Simulation summary

Sc5Te2 (Cmcm), neutral interstitial Te, 28-atom cell, Sc-rich
functional: PET-OMat-S (machine-learned potential)
E_form: 4.73 eV

CuNiSiSr (P-6m2), neutral O in an interstitial position, 32-atom cell, from the pure elements
functional: PBEsol
E_form: -3.79 eV